{"compound": "clean, 2×1-reconstructed (001) face of silicon", "system": "band of the O-H stretch of OH bonded to Si (one mode per cell) at the reacting site after the step H2O(g) → OH* + H* (at the two atoms of one dimer (bare Si and bare Si)), simulation cell of 2.4 nm²", "method": "r²SCAN+rVV10", "remark": "not checked against measurements; this method's intensities are noisy on Si and Ge, and weak ones by twofold or more; the product may have lower forms", "out-of-plane IR intensity per cell [km/mol]": 20}
{"compound": "a-GaZnO (Ga:Zn = 1:1)", "system": "O atom (bonded to 1 Ga and 3 Zn; to 1 Ga and 2 Zn without the defect; 2.78 Å from the defect) at interstitial H (charge +1; as a hydroxyl; nearest metals Zn at 2.4 Å, Zn at 2.4 Å, Zn at 2.5 Å, Ga at 2.6 Å and Ga at 2.7 Å)", "method": "r2SCAN", "remark": "not checked against measurements; a learned potential made the glass; includes a lasting rearrangement of the glass; without the cell's charged background, about 0.2 eV higher per unit of positive charge; with the core hole its sign may differ", "O 1s XPS binding energy shift (initial-state approximation) referenced to the mean of all O sites in the defect-free film [eV]": -0.16, "initial-state chemical shift of the O 1s XPS binding energy from the same atom's defect-free value [eV]": 0.22}
{"compound": "gaseous WBr4", "method": "PBE0-D3(BJ)", "spin-state splitting E_BS-singlet − E_triplet [kJ/mol]": 31.2}
{"compound": "beta-Si3N4", "system": "interstitial O, charge +1, spin 1/2, about C1 symmetry, nucleus: Si with 1 O at 1.66 Å and 3 N at 1.68 to 1.70 Å, 2.73 Å from the atom with the most spin", "method": "DD-PBE0 on HSE06 geometries", "local spin population from Voronoi analysis [electrons]": 0.014}
{"compound": "gas-phase dissociation BH(NHMe)2 → B(NHMe)2 + H", "method": "ωB97M-V//ωB97X-D3(BJ)", "remark": "not checked against measurements", "energy required to break the bond at T = 0 K [eV]": 4.65}
{"compound": "bare (111)-oriented rhodium surface", "system": "Si atom (in C4H12N2Si; bonded to 2 N, and to 3 Rh of the surface) of reacted SiH2(NMe2)2 (split into C4H12N2Si (on Rh) and 2 × H (on Rh)), coverage 1.01 × 10¹⁴ cm⁻²", "method": "RPBE ΔSCF on r²SCAN+rVV10 geometries", "remark": "its lab check passed, but had no case like this; other products may be lower", "Si 2p3/2 BE (vs. E_F, one-point calibration to experiment) [eV]": 99.98}
{"compound": "amorphous Al2O3 with 7.2 OH per nm²", "system": "reaction O-H* + MoO2Cl2 → O-MoO2Cl* + HCl at a full inhibitor layer of 1,2,4-triazole (bound by triazole + OH* → C2H2N3* + H2O; 2.7 per nm²), less one molecule per cell,, 1.11 nm² cell", "method": "rev-vdW-DF2//r²SCAN+rVV10", "remark": "not checked against measurements; one patch of a glass that a learned potential made; the slab has a lower form", "transition-state energy referenced to the reactants at infinite separation [eV]": -0.60, "reaction barrier from the adsorbed state [eV]": 0.65, "reaction energy between isolated reactants and isolated products [eV]": -0.62}
{"compound": "B/P co-doped amorphous silica (3 B and 2 P per 14 Si, Si28B6P4O75 supercell)", "system": "one CO2 molecule, static structure, most stable location in one simulation box, center-to-nearest-atom distance in undisturbed glass: 2.95 Å, shortest contact: C···O 2.94 Å", "method": "r²SCAN+rVV10", "remark": "the glass is a bond-switching model", "QTAIM charge of the molecule [e]": -0.02, "maximum bond length in the molecule [Å]": 1.171, "maximum atomic displacement of the glass [Å]": 0.08, "deformation energy of the glass [eV]": 0.02}
{"compound": "low-density amorphous SiO2 network", "system": "one CO molecule, bottleneck geometry for a single cell: centre to nearest atom of the empty glass 2.76 Å, ring composition 8 Si and 8 O, shortest guest–glass separation C···O 2.85 Å", "method": "r²SCAN+rVV10", "remark": "the glass is a bond-switching model", "length of the jump through the saddle point [Å]": 5.0, "maximum net displacement of a glass atom in the jump over the barrier [Å]": 0.1, "energy barrier for that single jump from its higher-energy side at coarser settings [eV]": 0.18, "single-jump E_a from the more stable side (coarser settings) [eV]": 0.19}
{"compound": "H loss from adsorbed SiH2Cl2 to give SiHCl2* and H* on Co/Si-terminated CoSi(100) with 20.5 atoms/nm² of predeposited Co", "system": "A = 1.17 nm²", "method": "RPBE//rev-vdW-DF2", "remark": "not checked against measurements; it may split as it lands; an adsorbed state may be short-lived", "reaction energy at infinite separation of the adsorbed species [eV]": -1.87}
{"compound": "monoclinic HfO2", "system": "O-site P, 3-fold O site, q = +5, relaxed to an off-site P_i–V_O-like geometry", "method": "HSE06", "interatomic distance between P and the closest of the oxygen atoms neighboring it or its unrelaxed position [Å]": 1.56, "stretching constant k(P–O) for the nearest O among atoms neighboring P or its starting site [eV/Å²]": 29.9, "phosphorus–oxygen separation (2nd closest O atom neighbouring P or its initial position) [Å]": 1.58, "longitudinal force constant between P and the 2nd nearest of the O atoms neighboring it or its starting site [eV/Å²]": 28.1, "d(P–O) for the 3rd closest O neighboring P or its starting site [Å]": 1.62, "k_stretch(P–O) for the 3rd closest O to P among those adjacent to it or to its initial site [eV/Å²]": 21.4}
{"compound": "Cd + Tl system (two neutral atoms in free space)", "system": "lowest electronic state identified", "method": "scalar-relativistic r²SCAN", "energy spacing of the two most stable electronic configurations identified at an interatomic distance of 1.6 Å [eV]": 0.18, "energy spacing of the two most stable electronic configurations identified at an interatomic distance of 1.8 Å [eV]": 0.78, "energy spacing of the two most stable electronic configurations identified at an interatomic distance of 2.4 Å [eV]": 0.91, "energy spacing of the two most stable electronic configurations identified at an interatomic distance of 2.6 Å [eV]": 0.65, "energy spacing of the two most stable electronic configurations identified at an interatomic distance of 2.8 Å [eV]": 0.44}
{"compound": "MoCl(OH)5²⁻ ion in water solution", "system": "S = 1 state in an octahedral environment", "method": "B3LYP-D4/C-PCM with no outer waters", "bond distance d(O–H) for the H with the most positive atomic charge [Å]": 0.969, "zero-point vibrational energy (ZPVE) [kJ/mol]": 168.4, "number of atoms directly bonded to the molybdenum atom": 6}
{"compound": "Si at 7 atoms per nm² sandwiched between hcp Ru(0001) leads", "system": "stacking from bottom to top, close-packed rows parallel", "method": "r2SCAN", "remark": "an idealized interface; a lower structure may exist", "q_Bader(Si), interlayer average [e]": 0.40, "min. Si-Ru interatomic distance, d_min [Å]": 2.52}
{"compound": "C in place of one N atom in the top plane of the N-terminated ε-TaN(10-11) surface", "method": "rev-vdW-DF2", "remark": "this method missed its lab check on pure metals", "substitution energy (C taken from gaseous CH4 minus 2 H2, N returned to gaseous NH3 minus 3/2 H2) [eV]": 2.77}
{"compound": "O-site Cl dopant in amorphous InGaZnO (In/Ga/Zn = 2/1/2)", "system": "O site, original bond lengths 1.98 Å (Zn), 2.08 Å (In), 2.09 Å (In)", "method": "HISS", "remark": "a learned potential made the glass; not checked against measurements; one site in one model; the ion has left its site, so it's more like an interstitial near a neutral vacancy", "E_CBM - E(+/−) [eV]": -0.20}